Computed values

[r2SCAN meta-GGA] Ga2SiN3 (space group P21/c): calculated band gap Eg = 2.7 eV
[HSE06 hybrid DFT] wurtzite-derived BeSiN2: calculated band gap Eg = 6.5 eV
[r2SCAN meta-GGA] Ta4Mn5CoAl2 (space group Amm2): calculated band gap Eg = 0.0 eV
[r2SCAN meta-GGA] LiSi3N4 (space group Cmc21): calculated band gap Eg = 3.9 eV
[r2SCAN meta-GGA] Nb3NiSi2 (space group P42/mmc): calculated band gap Eg = 0.0 eV
[HSE06 hybrid DFT] CdFe2Te4 (space group I-42m): calculated band gap Eg = 1.0 eV
[r2SCAN+rVV10] Bi2O2(SeO3) (space group P1), no spin: calculated band gap Eg = 2.9 eV
[r2SCAN meta-GGA] InB (space group C2/m): calculated band gap Eg = 0.0 eV
[r2SCAN meta-GGA] LuMoO3 (space group P-1): calculated band gap Eg = 1.1 eV
[r2SCAN meta-GGA] Co3In4Ga3 (space group Im-3m): calculated band gap Eg = 0.0 eV
[HSE06 hybrid DFT] K4NaBi11Fe12O38 (space group I-4m2): calculated band gap Eg = 2.5 eV
[r2SCANh] Li22Mg5Mn4N18 (space group P1): calculated band gap Eg = 0.7 eV
[HSE06 hybrid DFT] ZnWN2 (space group P63/mmc): calculated band gap Eg = 1.0 eV
[r2SCAN meta-GGA] Er2Al3N5 (space group Cmc21) (remark: 4f levels left out): calculated band gap Eg = 3.3 eV
[HSE06 hybrid DFT] Cr2Se2IBr (space group Pmm2): calculated band gap Eg = 1.0 eV
[r2SCAN+rVV10] AuSnTe3 (space group R3m): calculated band gap Eg = 0.0 eV